Q: What does DFT-r2SCAN give for Ga₇N₆ (P3m1)?
A: The ratio of the second-greatest to the greatest of the three principal plasma energies is 1, the share of sunlight that a flat surface absorbs is 74 %, the transmittance of daylight through a film 200 nm thick is 7 %, the plasmonic quality −ε1/ε2 at 555 nm is 0.00, the reflectance at 555 nm is 20 % and the contrast of the reflectance between polarisations at 555 nm is 8 points.

Task: estimate the DFT-r2SCAN result for Nd₂LaCaTe₄ (P4/mmm).
Answer: ratio of the second-greatest to the greatest of the three principal plasma energies 1, share of sunlight that a flat surface absorbs 55 %, transmittance of daylight through a film 200 nm thick 11 %, plasmonic quality −ε1/ε2 at 555 nm 0.00, reflectance at 555 nm 7 % and contrast of the reflectance between polarisations at 555 nm 1 points

Task: estimate the r2SCAN+rVV10 result for ThAsS (P4/nmm).
Answer: ratio of the second-greatest to the greatest of the three principal plasma energies 1, share of sunlight that a flat surface absorbs 49 %, transmittance of daylight through a film 10 nm thick 61 %, plasmonic quality −ε1/ε2 at 633 nm 0.00, reflectance at 633 nm 44 % and contrast of the reflectance between polarisations at 633 nm 19 points

Q: What does DFT-r2SCAN give for W₂TaSi₄N₉ (P3m1) (remark: only rough, in a semimetal)?
A: The ratio of the second-greatest to the greatest of the three principal plasma energies is 1.